Q: What does rev-vdW-DF2 give for solid Fe(C9H10BN6)2 (C9H10BN6 has SMILES c1cnn([BH-](n2cccn2)n2cccn2)c1) (molecular crystal in the P21/c structure, primitive cell of 4 formula units)?
A: The average Fe–N bond length is 1.944 Å, the intermolecular d_min(C···H) is 2.73 Å, the smallest intermolecular H–H separation is 2.21 Å and the intermolecular d_min(B···H) is 2.94 Å.